With r2SCAN with HSE06 band edges, we obtain for N(Se) in LiGeSe2 (P-1) (Wyckoff site 2i, x = 0.29, y = 0.78, z = 0.4) (remark: further charges may be stable) a unpaired electrons (charge 0) of 1 and a unpaired electrons (charge -1) of 0.00. Calculations on the (010) surface of Fe5Pt intermetallic (Cmmm) (terminated by FePt over 2 Fe and, on the other side, terminated by 2 Fe over 2 Fe) with DFT (r2SCAN) yield a mean surface energy of 2.55 J/m² and a mean tensile surface stress averaged over directions of 2.5 N/m. Calculations on the (011) surface of Zr5Pd9P7 (Amm2) (ending in Pd over P and Pd) with DFT (r2SCAN) yield a work function of 4.72 eV. With DFT (r2SCAN), we obtain for the (001) surface of CuScAs2O7 (C2) (terminated by half a layer of O over As) an outer atoms move out from slab middle (O) of 0.83 Å. Calculations on the Hf(In)–Si(In) center in cubic indium oxide with hybrid DFT (HSE06) yield a binding energy (positive if they attract) (Hf_In(+1) + Si_In(+1) → Hf_In–Si_In(+2)) of -0.07 eV. Calculations on Nd on K's site in K2Zr(BO3)2 (R-3m) (in the growth that favours it most) with r2SCAN with HSE06 band edges (remark: further charges may be stable) yield a formation energy with Fermi level in mid gap of -0.41 eV. Calculations on the lithium manganese iodide LiMnI3 (C2/m) with r2SCAN+U+rVV10 yield a formation energy of -1.00 eV per atom. With r2SCAN with HSE06 band edges, we obtain for H(i) in pyrite-type CdS2 (Pa-3) a transition level above valence band (+1/-1) of 0.52 eV and a transition level below conduction band (+1/-1) of 1.67 eV. With r2SCAN with HSE06 band edges, we obtain for Al on Sc's site in zircon-type ScPO4 (I41/amd) (remark: further charges may be stable) an emission width at 300 K (electron capture at charge +1) of 0.77 eV. With DFT (r2SCAN), we obtain for the (111) surface of manganese cobalt boride Mn2Co21B6 (Fm-3m) (terminated by Co over Mn) a work function of 4.63 eV. With hybrid DFT (HSE06), we obtain for the (110) surface of Sb6O7(SO4)2 (Ccc2) (terminated by half a layer of O over S (out of OS), O, O (out of OS), O, Sb, half a layer of O and Sb, from the bulk band edges) an electron affinity of 4.37 eV. Calculations on RbH2SBr (Pmma) with r2SCAN+rVV10 yield a nearest neighbours (H–S) of 1.36 Å, a nearest neighbours (H–Br) of 2.50 Å and a nearest neighbours (Rb–Br) of 3.41 Å.